{"formula": "rhombohedral Fe5Al2", "sg": "No. 166", "xc": "DFT-r2SCAN", "unscreened free-carrier plasma energy ħω_p [eV]": 5.97, "smallest principal Drude plasma energy ħω_p [eV]": 5.65, "Q_LSP (−ε′/ε″) at 633 nm": 0.22, "opaque-surface solar absorptance α_sol [%]": 38, "fraction of daylight transmitted by a 10-nm-thick film [%]": 28, "avg. Im ε_inter for λ from 800 to 2500 nm": 22}
{"formula": "monoclinic CsCO2N5", "sg": "No. 15", "xc": "DFT-r2SCAN", "Pugh's ratio B/G": 2.39, "longitudinal sound velocity [km s⁻¹]": 2.86, "S-wave velocity VS [km s⁻¹]": 1.48, "mean sound velocity vm [km s⁻¹]": 1.66, "Debye temperature TD [K]": 197, "minimal lattice thermal conductivity (k_min) [W/m-K]": 0.52}
{"formula": "orthorhombic CdTlSb", "sg": "No. 62", "xc": "r²SCAN+rVV10", "ε2^inter(3 eV)": 24, "ε2^inter(5 eV)": 4.6}
{"formula": "cubic MnRhPt6", "sg": "No. 225", "xc": "DFT-r2SCAN", "DOS(EF) (with SOC) [per eV per atom]": 1.16, "E_coh with spin-orbit coupling [eV atom⁻¹]": 5.19}
{"formula": "tetragonal Cr2Al", "sg": "No. 139", "xc": "DFT-r2SCAN", "ωp [eV]": 1.03, "root mean square (RMS) electron velocity on the Fermi surface [×10⁵ m/s]": 2.57, "λ × ρ0 [×10⁻¹⁶ Ω m²]": 136, "minimum unscreened plasma frequency [eV]": 0.74, "max. plasma freq. [eV]": 1.15, "ρλ product along the best axis [×10⁻¹⁶ Ω m²]": 114}
{"formula": "HgCd3Se4", "sg": "P-43m", "xc": "r²SCAN+rVV10", "Pugh's ratio B/G": 3.85, "longitudinal sound velocity [km s⁻¹]": 3.41, "S-wave velocity VS [km s⁻¹]": 1.50, "mean sound velocity vm [km s⁻¹]": 1.69, "Debye temperature TD [K]": 165, "minimal lattice thermal conductivity (k_min) [W/m-K]": 0.38}
{"formula": "tetragonal CoGa4Al", "sg": "No. 140", "xc": "DFT-r2SCAN", "DOS at the Fermi level [per eV per atom]": 0.38}
{"formula": "monoclinic Fr2Se2O5", "sg": "No. 8", "xc": "r²SCAN + spin-orbit coupling", "spin-orbit-induced spin splitting in the valence band [meV]": 13, "valence-band spin-splitting coefficient α [eV Å]": 0.11, "CB spin splitting [meV]": 8, "conduction-band spin-splitting coefficient α [eV Å]": 0.05}
{"formula": "orthorhombic Sr2Bi2O7", "sg": "No. 74", "xc": "DFT-r2SCAN", "mean Sr Bader volume [Å3]": 17.1, "mean Bi Bader volume [Å3]": 12.9, "mean O Bader volume [Å3]": 15.2}
{"formula": "FeNi5Pt2", "sg": "I4/mmm", "xc": "DFT-r2SCAN", "real part of the dielectric function at 633 nm": -17, "ε2 at 633 nm": 28}
{"formula": "trigonal LaScCu2Ge2", "sg": "No. 164", "xc": "DFT-r2SCAN", "ωp [eV]": 2.58, "root mean square (RMS) electron velocity on the Fermi surface [×10⁵ m/s]": 3.83, "λ × ρ0 [×10⁻¹⁶ Ω m²]": 32.1, "minimum unscreened plasma frequency [eV]": 1.67, "max. plasma freq. [eV]": 2.92, "ρλ product along the best axis [×10⁻¹⁶ Ω m²]": 26.3}
{"formula": "orthorhombic CuHgSeCl", "sg": "No. 55", "xc": "DFT-r2SCAN", "mean net atomic charge of Cu from Bader analysis [e]": 0.49, "mean net atomic charge of Hg from Bader analysis [e]": 0.54, "mean net atomic charge of Se from Bader analysis [e]": -0.38, "mean net atomic charge of Cl from Bader analysis [e]": -0.65}
{"formula": "Ca3SbP", "sg": "Pmmn", "xc": "r²SCAN + spin-orbit coupling", "spin-orbit-induced spin splitting in the valence band [meV]": 0.00, "valence-band spin-splitting coefficient α [eV Å]": 0.00, "CB spin splitting [meV]": 0.00, "conduction-band spin-splitting coefficient α [eV Å]": 0.00}
{"formula": "monoclinic Ba3Bi2(PO4)4", "sg": "No. 15", "xc": "r²SCAN + spin-orbit coupling", "spin-orbit-induced spin splitting in the valence band [meV]": 0.00, "valence-band spin-splitting coefficient α [eV Å]": 0.00, "CB spin splitting [meV]": 0.00, "conduction-band spin-splitting coefficient α [eV Å]": 0.00}
{"formula": "orthorhombic CaSc4Sb5", "sg": "No. 71", "xc": "r²SCAN+rVV10", "ρλ along the worst axis [×10⁻¹⁶ Ω m²]": 72.4}
{"formula": "orthorhombic CsBBr3", "sg": "No. 58", "xc": "r²SCAN+rVV10", "enthalpy of formation [eV atom⁻¹]": -1.2}
{"formula": "Li4(OH)3Br", "sg": "P21/m", "xc": "DFT-r2SCAN", "oxygen 2p occupation number per atom": 5.3, "barycentre of the filled part of the O 2p band referenced to the valence band edge Ev [eV]": -1.59, "hydrogen 1s occupation number per atom": 0.3, "barycentre of the filled part of the H 1s band referenced to the valence band edge Ev [eV]": -4.32, "bromine 4p occupation number per atom": 5.7, "barycentre of the filled part of the Br 4p band referenced to the valence band edge Ev [eV]": -0.82}
{"formula": "La2Mg5Ag3", "sg": "Cmc21", "xc": "DFT-r2SCAN", "enthalpy of formation [eV atom⁻¹]": -0.2}
{"formula": "Rb3La2PaS6", "sg": "C2/m", "xc": "DFT-HSE06", "computed band-gap energy [eV]": 0.0}
{"formula": "Hf4InGaC2", "sg": "P-6m2", "xc": "DFT-r2SCAN", "volume-normalised absorption cross-section of a small spherical particle in water over 400–700 nm [μm²/μm³]": 15, "volume-normalised absorption cross-section of a small spherical particle in water over 700–1350 nm [μm²/μm³]": 5.7}
{"formula": "K2LiGaSb2", "sg": "Ibam", "xc": "r²SCAN+rVV10", "mean K Bader volume [Å3]": 23.7, "mean Li Bader volume [Å3]": 4.2, "mean Ga Bader volume [Å3]": 19.6, "mean Sb Bader volume [Å3]": 53.1}
{"formula": "rhombohedral ordered Sr0.75Ca0.25Pd2", "sg": "No. 160", "xc": "DFT-r2SCAN", "cell volume per atom [Å^3/atom]": 20}
{"formula": "CaNi3(P2O7)2", "sg": "P21/c", "xc": "r²SCAN+U", "mean Ca Bader volume [Å3]": 12.6, "mean Ni Bader volume [Å3]": 9.0, "mean P Bader volume [Å3]": 2.8, "mean O Bader volume [Å3]": 13.7}
{"formula": "triclinic NiSeO2", "sg": "No. 1", "xc": "r²SCAN+U shifted to the HSE06 gap", "computed absorption edge offset above Eg [eV]": 0.24, "absorption threshold for vertical transitions at α = 10 μm⁻¹ [eV]": 2.53, "589 nm absorption coefficient due to k-conserving transitions [per μm]": 0.00, "ideal PCE at 0.5 μm absorber thickness (direct transitions only) [%]": 12.5}
{"formula": "orthorhombic C8H4F3NO3", "sg": "No. 62", "xc": "r²SCAN+rVV10 shifted to the HSE06 gap", "absorption threshold for vertical transitions at α = 1 μm⁻¹ [eV]": 3.79, "computed absorption edge offset above Eg [eV]": 0.00, "absorption threshold for vertical transitions at α = 10 μm⁻¹ [eV]": 3.91, "589 nm absorption coefficient due to k-conserving transitions [per μm]": 0.00, "ideal PCE at 0.5 μm absorber thickness (direct transitions only) [%]": 0.3}
{"formula": "cubic MgRh2Bi", "sg": "No. 225", "xc": "DFT-r2SCAN", "saturation magnetic polarisation Js [T]": 0.15, "P(EF) [%]": 32}
{"formula": "Y2NiZnSi2", "sg": "Pmm2", "xc": "DFT-r2SCAN", "unscreened free-carrier plasma energy ħω_p [eV]": 3.85, "smallest principal Drude plasma energy ħω_p [eV]": 3.38, "lowest plasmon excitation energy [eV]": 15.21, "Q_LSP (−ε′/ε″) at 633 nm": 0.63, "opaque-surface solar absorptance α_sol [%]": 46, "fraction of daylight transmitted by a 10-nm-thick film [%]": 53}
{"formula": "hexagonal Zr4AlC2Sb", "sg": "No. 187", "xc": "DFT-r2SCAN", "Zr–C nearest-neighbor distance [Å]": 2.31, "Zr–Sb nearest-neighbor distance [Å]": 3.04, "Zr–Al nearest-neighbor distance [Å]": 3.05}
{"formula": "orthorhombic Ca2IrPtGe4", "sg": "No. 38", "xc": "DFT-r2SCAN", "ε2^inter(0.5 eV)": 39, "ε2^inter(0.75 eV)": 33, "ε2^inter(1 eV)": 26, "ε2^inter(1.25 eV)": 15, "ε2^inter(1.5 eV)": 12, "ε2^inter(2 eV)": 13}
{"formula": "orthorhombic Sc2Mg3Fe2", "sg": "No. 65", "xc": "DFT-r2SCAN", "mean net atomic charge of Sc from Bader analysis [e]": 1.35, "mean net atomic charge of Mg from Bader analysis [e]": 0.20, "mean net atomic charge of Fe from Bader analysis [e]": -1.66}
{"formula": "orthorhombic KCuZrTeS2", "sg": "No. 63", "xc": "r²SCAN+rVV10", "ε2^inter(3 eV)": 5.2, "ε2^inter(5 eV)": 5.3}
{"formula": "monoclinic LaPd3Zn9", "sg": "No. 12", "xc": "DFT-r2SCAN", "DOS at the Fermi level [per eV per atom]": 0.46}